Calculated properties

Compound & Symmetry & Theory & Result \\
\hline
Mg4Ni & I4/m & DFT-r2SCAN & Im ε_inter at ħω = 0.5 eV 101; Im ε_inter at ħω = 0.75 eV 44; Im ε_inter at ħω = 1 eV 45; Im ε_inter at ħω = 1.25 eV 41; Im ε_inter at ħω = 1.5 eV 27; Im ε_inter at ħω = 2 eV 32 \\
Ge4Ni15Ti & P4/mmm, No. 123 & DFT-r2SCAN & Im ε_inter at ħω = 0.5 eV 38; Im ε_inter at ħω = 0.75 eV 60; Im ε_inter at ħω = 1 eV 56; Im ε_inter at ħω = 1.25 eV 70; Im ε_inter at ħω = 1.5 eV 58; Im ε_inter at ħω = 2 eV 27 \\
GeIrO4 & Cmmm, No. 65 & DFT-r2SCAN & Im ε_inter at ħω = 0.5 eV 25; Im ε_inter at ħω = 0.75 eV 14; Im ε_inter at ħω = 1 eV 3.6; Im ε_inter at ħω = 1.25 eV 2.7; Im ε_inter at ħω = 1.5 eV 1.3; Im ε_inter at ħω = 2 eV 0.31 \\
Au2Pd15Sr2 & R-3m, No. 166 & DFT-r2SCAN & Im ε_inter at ħω = 0.5 eV 87; Im ε_inter at ħω = 0.75 eV 53; Im ε_inter at ħω = 1 eV 41; Im ε_inter at ħω = 1.25 eV 29; Im ε_inter at ħω = 1.5 eV 22; Im ε_inter at ħω = 2 eV 15 \\
Y12InGa6 & Im-3 & DFT-r2SCAN & Im ε_inter at ħω = 3 eV 8.0; Im ε_inter at ħω = 5 eV 6.7 \\
Cu2ScZn10 & Fmmm, No. 69 & DFT-r2SCAN & Im ε_inter at ħω = 3 eV 22; Im ε_inter at ħω = 5 eV 4.8 \\
Sr2CuAu2 & C2/m & DFT-r2SCAN & Im ε_inter at ħω = 0.5 eV 64; Im ε_inter at ħω = 0.75 eV 41; Im ε_inter at ħω = 1 eV 24; Im ε_inter at ħω = 1.25 eV 18; Im ε_inter at ħω = 1.5 eV 15; Im ε_inter at ħω = 2 eV 9.9 \\
ordered ZrSn0.5Ge0.5Te & P-4m2, No. 115 & DFT-r2SCAN & Im ε_inter at ħω = 3 eV 19; Im ε_inter at ħω = 5 eV 12 \\
Cu6Zn6In & Immm & DFT-r2SCAN & Im ε_inter at ħω = 3 eV 8.5; Im ε_inter at ħω = 5 eV 5.1 \\
BaNiZn & Pnma & DFT-r2SCAN & Im ε_inter at ħω = 3 eV 7.7; Im ε_inter at ħω = 5 eV 3.6 \\
Co2GeMg & Fm-3m, No. 225 & DFT-r2SCAN & Im ε_inter at ħω = 0.5 eV 20; Im ε_inter at ħω = 0.75 eV 18; Im ε_inter at ħω = 1 eV 21; Im ε_inter at ħω = 1.25 eV 23; Im ε_inter at ħω = 1.5 eV 25; Im ε_inter at ħω = 2 eV 21 \\
CaMgAu & I4/mmm & DFT-r2SCAN & Im ε_inter at ħω = 3 eV 4.1; Im ε_inter at ħω = 5 eV 3.8 \\
BaBiIn2 & Cmcm, No. 63 & r2SCAN+rVV10 & Im ε_inter at ħω = 3 eV 12; Im ε_inter at ħω = 5 eV 5.2 \\
Sc4Pd5Zn & P4/mmm & DFT-r2SCAN & Im ε_inter at ħω = 0.5 eV 72; Im ε_inter at ħω = 0.75 eV 40; Im ε_inter at ħω = 1 eV 21; Im ε_inter at ħω = 1.25 eV 13; Im ε_inter at ħω = 1.5 eV 9.3; Im ε_inter at ħω = 2 eV 8.1 \\
Pd3Zn2 & P4/mmm, No. 123 & DFT-r2SCAN & Im ε_inter at ħω = 0.5 eV 57; Im ε_inter at ħω = 0.75 eV 44; Im ε_inter at ħω = 1 eV 31; Im ε_inter at ħω = 1.25 eV 20; Im ε_inter at ħω = 1.5 eV 16; Im ε_inter at ħω = 2 eV 13 \\
AgRuY2 & Fm-3m, No. 225 & DFT-r2SCAN & Im ε_inter at ħω = 3 eV 9.2; Im ε_inter at ħω = 5 eV 8.2 \\